{"compound": "tetragonal InGa2Al2N5", "space_group": "I-4m2, no. 119", "method": "r2SCAN", "density [g/cm³]": 5.353, "mean distance to the nearest neighbour [Å]": 1.946, "lattice constant a [Å]": 3.209, "lattice constant c [Å]": 22.79, "mean distance from the N site to its 4 nearest neighbours [Å]": 1.971}
{"compound": "cubic RbK2Bi", "space_group": "Fm-3m, no. 225", "method": "HSE06", "density [g/cm³]": 3.727, "mean distance to the nearest neighbour [Å]": 3.778, "lattice constant a [Å]": 8.725, "mean distance from the K site to its 8 nearest neighbours [Å]": 3.778}